DFT results

| crystal | system | functional | remark | result |
|---|---|---|---|---|
| Mo/o-Hf0.5Zr0.5O2/Mo stack in short circuit ((001)-oriented Pca2_1 film, (110)-oriented metal) | 8 cation planes thick, ordered alloy, bcc Mo strained to fit the film, abrupt single-domain model, polarization counted from cubic fluorite, polarized from bottom to top, with one O vacancy between cation planes 7 and 8 from the bottom, on a site that is fourfold in the bulk, one per 79 Å², neutral cell | RPBE on r2SCAN+rVV10 geometries | not checked against measurements | uncorrected energy cost of creating a vacancy, taking O2 at 0 K as the reference state 5.05 eV |
| short-circuited TiN(111)/Pca2_1-Hf0.5Zr0.5O2(001)/TiN(111) heterostructure with each electrode terminated by its Ti plane | 8 cation planes thick, ordered alloy, rock-salt TiN strained to fit the film, abrupt single-domain model, polarization counted from cubic fluorite, polarized from bottom to top, with one O vacancy between cation planes 1 and 2 from the bottom, on a site that is threefold in the bulk, one per 79 Å², neutral cell | r2SCAN+rVV10 | not checked against measurements; the film became distorted at an interface | uncorrected energy cost of creating a vacancy, taking O2 at 0 K as the reference state 6.32 eV; number of electrons donated by the defect to the bottom electrode's own atoms (Bader analysis) -0.04; electron donation from the defect to the top electrode (TE) atoms by Bader partitioning -0.01 |
| short-circuited Rh/o-Hf0.5Zr0.5O2/Rh heterostructure (polar Pca2_1 phase, all layers (111)-oriented) | 6 cation planes thick, ordered alloy, fcc Rh strained to fit the film, abrupt single-domain model, polarization counted from cubic fluorite, polarized from bottom to top, with one O vacancy just under cation plane 3 from the bottom (by its place in the cubic fluorite), on a site that is fourfold in the bulk, one per 45 Å², neutral cell | r2SCAN+rVV10 | not checked against measurements | uncorrected energy cost of creating a vacancy, taking O2 at 0 K as the reference state 6.55 eV; number of electrons donated by the defect to the bottom electrode's own atoms (Bader analysis) 0.13; electron donation from the defect to the top electrode (TE) atoms by Bader partitioning 0.10 |